formula  case  functional  remark  Ns↑ − Ns↓ in the atom's PAW sphere [electrons]  p-orbital spin population in the atom's PAW sphere [electrons]  spin-up minus spin-down d occupation in the atom's PAW sphere [electrons]
a-InGaO (In:Ga = 3:1)  In atom (neighbours O at 2.03, 2.03, 2.10 and 2.13 Å; nearest metal Ga at 3.12 Å; 5.31 Å from the defect) at an O vacancy (charge +1; the missing O was bonded to 2 In and 1 Ga; nearest metals Ga at 2.0 Å, In at 2.3 Å, In at 2.4 Å, Ga at 2.9 Å and In at 3.5 Å)  LAK on r²SCAN geometries  a learned potential made the glass; it may ionize in a larger cell; this form is never the stable one in HSE06  0.006  0.001  0.001